DFT results

Al1 Ca2 O4 (space group I4/mmm), neutral vacant aluminum site, 35-site supercell, all Δμ = 0 relative to the elemental phases
functional: HSE06
remark: doubtful: it includes the strain energy of another functional's geometry
defect formation energy: 13.6 eV